TaN(001)/a-SiO₂/TaN(001) stack with 4.0 extra O atoms per nm², mean line of the regular N atoms inside the electrode in a stack by PBEsol ΔSCF on r²SCAN geometries (remark: one small model of the interface) → XPS binding energy of N 1s with respect to the Fermi level, calibrated to a single experimental line 398.32 eV
β-Si3N4(0001) with 6.0 NH2 and 6.0 NH per nm², surface N atom (bonded to H and Si, and to Hf of the adsorbate; accepting an H bond from N; 0.1 Å above the adsorbate-free surface's top heavy atom) beside the adsorbed product of the step N-Hf(NH2)(NMe2)2* + NH3 → N-Hf(NH2)2(NMe2)* + HNMe2 (earlier: Hf(NMe2)4 binds at N-H and loses NMe2 as HNMe2, then NH3 replaces the grafted group's NMe2 with NH2, releasing HNMe2), coverage 0.67 per nm² by PBEsol ΔSCF on r²SCAN+rVV10 geometries (remark: its lab check passed, but had no case like this; the product may have lower forms) → binding energy E_b of the nitrogen 1s level with respect to the vacuum level of the surface without adsorbates (calibrated to one measured line) 400.34 eV, XPS chemical shift of N 1s from the substrate component -0.21 eV
hydroxylated monoclinic HfO2(-111), with 2.3 terminal OH and 2.3 bridging OH per nm², N atom (in C8H20HfN2; bonded to 2 C and Hf, and to Hf of the surface) of the adsorbed product of the step O-H* + O-Hf(NEt2)3* → (O)2Hf(NEt2)2* + HNEt2 (earlier: Hf(NEt2)4 binds at O-H and loses NEt2 as HNEt2), coverage 0.76 per nm² by r²SCAN ΔSCF on r²SCAN+rVV10 geometries (remark: its lab check passed, but had no case like this; the product may have lower forms) → binding energy E_b of the nitrogen 1s level with respect to the vacuum level of the surface without adsorbates (calibrated to one measured line) 402.68 eV
α-cristobalite SiO2(101) with 4.9 single silanols per nm², N atom (in C12H31MoN4; bonded to H, C and Mo; accepting an H bond from O) of the adsorbed product of the step O-H* + Mo(NtBu)2(NMe2)2 → O-Mo(NtBu)(NHtBu)(NMe2)2*, coverage 0.61 per nm² by PBEsol ΔSCF on r²SCAN+rVV10 geometries (remark: its lab check passed, but had no case like this; the product may have lower forms) → binding energy E_b of the nitrogen 1s level with respect to the vacuum level of the surface without adsorbates (calibrated to one measured line) 403.11 eV